{"formula": "cubic zinc monoselenide", "case": "(001) in-plane biaxial strain of -1%", "xc": "PET-OMat-S (machine-learned potential)", "energy relative to the unstrained cell [meV/atom]": 1.121, "mean in-plane stress, positive in tension [GPa]": -0.762}
{"formula": "rock salt caesium fluoride", "case": "(001) in-plane biaxial strain of +2%", "xc": "DFT (PBEsol)", "energy relative to the unstrained cell [meV/atom]": 3.124, "mean in-plane stress, positive in tension [GPa]": 0.932}